[Ni(C3H3NS)(H2O)5]2+ in water, octahedral, triplet, ligand bound by 1 ring N; ligand, in any protonation state: thiazole / B3LYP-D4/C-PCM with no outer waters / bond length from Ni to the ligand's ring N: 2.059 Å / shortest bond length from Ni to water: 2.098 Å / longest bond length from Ni to water: 2.106 Å